DFT results

With HISS, we obtain for Sn₃NO₄F₃ [R3] (under 2.5 GPa pressure) (remark: without LO-TO splitting) a maximum zone-center phonon frequency (no LO-TO splitting) of 1499 cm-1.